Simulation summary

DFT (PBEsol) run on wz-Al0.67Sc0.33N with a cation-site Y concentration of 16.7%, -1% biaxially strained (0001) film, disorder represented by a single Al24Sc16Y8N48 SQS, concerted polarization flip through the flat-layered hexagonal structure finished: spontaneous polarization P_s (half the switched charge along c) = 94.1 μC/cm²
DFT (r2SCAN) run on interstitial H at the (011) twin boundary in monoclinic HfO2, most stable site, charge -1, one solute atom per 1.13 nm² (remark: no finite-size charge correction; the two grains differ in potential) finished: shortest H-Hf distance from the solute = 1.98 Å, shortest H-O distance from the solute = 2.22 Å, Bader charge of solute H = -0.55 e, site volume of the H solute from Voronoi tessellation = 10.5 Å3
RPBE//rev-vdW-DF2 run on HCHO adsorbed on Mo(110) precovered with 6.2 I per nm², 1.12 nm² cell (remark: the same calculation in rev-vdW-DF2 missed its lab check on clean surfaces) finished: surface binding energy of the adsorbate, E_b (negative if bound) = -0.32 eV, shift in adsorption energy vs. the clean surface (positive if weaker) = 1.25 eV
binary-encounter-Bethe (BEB) theory on G0W0 levels//ωB97X-D3(BJ) run on gaseous GaF3(OMe2), name: (dimethyl ether)trifluorogallium (remark: not checked against measurements) finished: incident electron energy at maximum ionization cross section = 102 eV
CCSD(T)//ωB97X-D3(BJ) run on homogeneous gas reaction in which PtH(CH3)(CO)2 and SiH4 swap ligands to yield PtH2(CO)2 and SiH3CH3 (remark: not checked against measurements) finished: Δ_rH(298 K) = -43.3 kJ mol⁻¹
PBEsol on HSE06 geometries run on c-Si, substitutional sulfur dopant complexed with the fluorine interstitial, charge 0, spin 1/2, about Cs symmetry, nucleus: Si with 4 Si at 2.36 to 2.37 Å, 8.06 Å from the atom with the most spin (remark: probably depends on the cell's size; sensitive to the k-mesh; the isotropic part lacks core polarization) finished: isotropic hyperfine constant a(²⁹Si) = -19.7 MHz, ²⁹Si dipolar hyperfine coupling T (A∥ = a_iso + 2T) = -0.24 MHz
rev-vdW-DF2//r2SCAN+rVV10 run on (2×1)-reconstructed Ge(100) with one H on every dimer atom after H→Br exchange of 4.7 per nm², reaction H(surface) + 1/2 Br2(g) → Br(surface) + 1/2 H2(g), A = 1.28 nm² per surface cell (remark: r2SCAN+rVV10 missed its lab check on metals) finished: cumulative average reaction energy up to this coverage, starting from zero = -1.29 eV
r2SCAN+rVV10 run on WF6 adsorbed on hydroxylated tetragonal SrTiO3(001), SrO-terminated, with 3.3 OH bridging two Sr and 3.3 lattice OH per nm², molecular adsorption, coverage 0.83 nm⁻² (remark: the real surface's reconstruction is left out; the surface is metastable, as it has a lower form; a bond of the surface opens) finished: deformation energy of the substrate = 2.46 eV, adsorbate contribution to the deformation energy = 3.72 eV, interaction energy of the deformed adsorbate and surface = -9.73 eV, change in nonlocal dispersion energy on adsorption = -0.49 eV
hybrid DFT (HSE06) run on wurtzite GaN, missing gallium atom complexed with the fluorine interstitial, spin magnetic moments of 1 and 0 μB in charge states -1 and -2, respectively finished: (−2/−1) charge transition level above the VBM = 1.96 eV, (−2/−1) charge transition level below the CBM = 1.25 eV
rev-vdW-DF2 run on hydroxylated alpha-Al2O3 (0001) carrying 15.3 × 10¹⁴ bridging OH/cm², band of the Al-O stretch of OH bonded to two Al and Hf (mixed with the motion of the slab's own bonds; antisymmetric Al-O stretch of OH bonded to two Al; the lower in wavenumber of 2 such; one mode per cell) at the reacting site before the step O-H* + (O)2HfCl2* → (O)3HfCl* + HCl (earlier: HfCl4 binds at O-H and loses Cl as HCl, then the grafted group loses Cl as HCl to another O-H), A_cell = 1.4 nm² (remark: not checked against measurements; less sure, as it couples to atoms that were held) finished: out-of-plane IR intensity per cell = 0.0 km/mol
DFT (r2SCAN) run on molybdenite (MoS2) [P63/mmc, No. 194], sulfur-site carbon complexed with sulfur-site carbon, 2H polytype, at the measured lattice, charge 0, D3h symmetry, local vibrational mode: the 5th highest of 5, mostly of atoms other than the defect's C and C, in a phonon gap (remark: its lab check passed, but had no case like this) finished: harmonic vibrational frequency shift on substituting ¹³C for both ¹²C atoms of the defect = -0.5 cm-1
HSE06 on r2SCAN geometries run on non-crystalline In-Zn oxide of metal composition In:Zn = 5:1, O atom (bonded to 3 In at 2.08 to 2.20 Å), undefected host, quenched structure no. 7 (remark: such values missed their lab check; a learned potential made the glass) finished: NQCC C_Q for ¹⁷O = 3.60 MHz
DFT (r2SCAN) run on tetragonal IrO2 [P42/mnm, No. 136], iridium-site cobalt (remark: not checked against measurements) finished: heat of solution of cobalt (references: bulk Co and bulk Ir) = -0.70 eV
r2SCAN+rVV10 run on bare Si0.5Ge0.5(100), with buckled dimers (p(2×2)), etch step F2(g) → F (on 1 Ge) + F (on 1 Si) (F2 breaking its F-F bond), 1.22 nm² cell (remark: its k-points omit Γ, so the gap may be too wide; one random arrangement of the alloy) finished: calculated E_gap (thin slab, incl. surface states, before reaction) = 0.57 eV, calculated energy gap E_g of the thin slab with its surface states after reaction, before product desorption = 0.64 eV
DFT (r2SCAN) run on hexagonal La2O3, oxygen-site nitrogen complexed with lanthanum-site zirconium, charge -2, at a 6-fold site of O, Cs symmetry, local vibrational mode: the only one, mainly a stretch of Zr-N finished: modal KE fraction (O neighbour, 2.93 Å from defect N) = 0.33, modal KE fraction (O neighbour, 2.94 Å from defect N) = 0.26, fractional contribution of the defect's nitrogen atom to the kinetic energy of the mode = 0.26, angle between the c axis and the displacement of the defect N atom = 34 degrees
r2SCAN ΔSCF on r2SCAN+rVV10 geometries run on adsorbate-free In2O3(111) in the bixbyite structure, Cl atom (bonded to 2 In of the surface) of reacted SiHCl3 (split into Cl2HSi (on O) and Cl (on In)), surface coverage 0.56 nm⁻² (remark: its lab check passed, but had no case like this; other products may be lower) finished: Cl 2p3/2 core ionization energy (relative to the vacuum level of the surface with no adsorbate, calibrated using one experimental peak) = 203.37 eV
r2SCAN+rVV10//rev-vdW-DF2 run on reaction MoH2Cp2(g) + 2 SiH3CH3(g) → MoSi2(s) + 12/5 CpH(g) + 24/5 H2(g) (remark: this method missed its lab check, putting depositions too far uphill) finished: reaction energy from total electronic energies = 0.70 eV, reaction free energy at 200 °C with each gas at 1 bar = -1.96 eV, reaction free energy at 300 °C with each gas at 1 bar = -2.44 eV, reaction free energy at 400 °C with each gas at 1 bar = -2.92 eV
DFT (r2SCAN) run on cubic BAs [F-43m, No. 216], relaxed [100] tensile loading at a fixed hydrostatic pressure of 8 GPa, with the pressurized crystal as the stress and strain reference finished: dilatation at 30% applied strain in tension = 23.4 %, dilatation at 32.5% applied strain in tension = 24.6 %, dilatation at 35% applied strain in tension = 25.7 %, dilatation at 37.5% applied strain in tension = 25.5 %
scalar-relativistic CCSD(T) run on isolated system of one neutral scandium atom and one neutral iron atom, lowest-energy state found, zero impact parameter, as a function of c.m. collision energy (remark: not checked against measurements) finished: classical turning point at 10 eV = 1.278 Å, classical turning point at 30 eV = 1.105 Å, classical turning point at 100 eV = 0.883 Å, classical turning point at 300 eV = 0.690 Å, classical turning point at 1000 eV = 0.504 Å, classical turning point at 3000 eV = 0.3371 Å
rev-vdW-DF2 run on (110) face of bare niobium, ordered monolayer of the carboxylic acid C5H10O2 (R-COOH → RCOO* + ½ H2, R = butyl), coverage 3.72 molecules nm⁻², 2 per surface cell (remark: not checked against measurements; a carboxylate has bent over, and binds through its carbon too) finished: reaction energy per molecule relative to the uncoated surface and gas-phase molecules (negative = favorable) = -3.49 eV, grafting energy per unit area from the vapour onto the ungrafted surface (negative = favourable) = -13.0 eV/nm²
hybrid DFT (HSE06) run on tetragonal HfSiO4 [I41/amd, No. 141], Mo_i migration, path: the lowest for long-range travel along one line, charge +2 (remark: not checked against measurements) finished: E_mig = 1.09 eV, migration volume ΔV_m = ∂E_m/∂P = 3.1 Å3
r2SCAN+rVV10//rev-vdW-DF2 run on Ni(tmeda)Cl2 adsorbed on Ni/Si-terminated NiSi(111) precovered with 5.2 Cl per nm², 1.54 nm² cell, tmeda: tetramethylethylenediamine (remark: the same calculation in rev-vdW-DF2 missed its lab check on clean surfaces; the layer rearranges into a higher form than its reference, and a lower one may exist; it may split as it lands; the search may have missed a lower arrangement of the layer; may be bound too weakly, as this method favours another spin; it binds differently on the clean surface) finished: shift in adsorption energy vs. the clean surface (positive if weaker) = 1.32 eV
rev-vdW-DF2//r2SCAN+rVV10 run on ZnF2 (110) with one ZnF2 unit added, ligand transfer F* + TiCl4 → Cl* + TiFCl3, which hands Cl to the added Zn atom (originally bonded to 5 F), A = 1.65 nm² per surface cell (remark: not checked against measurements) finished: E_ads before reaction (negative = bound) = -1.45 eV, reaction energy with products still adsorbed, relative to the separated reactants = -1.16 eV, reaction energy with the surface in its lowest-energy configuration found, separated reactants to separated products = -0.64 eV
r2SCAN+rVV10 with PBEsol's Born charges and ε∞ run on layered perovskite Sr5Ti4O13 (Ruddlesden-Popper type) with Zr occupying 2 of the Ti sites in every 2 formula units, lowest arrangement found, stress-free, space group Cc, the ideal Ruddlesden-Popper cell's axes a ≤ b, single domain at 0 K and fixed strain (remark: this method missed its lab check; the cell is polar, so this may be a frozen ferroelectric's response) finished: lowest principal static dielectric constant = 34.5, median eigenvalue of the static permittivity tensor ε_s = 173, static relative permittivity ε_r (maximum principal value) = 232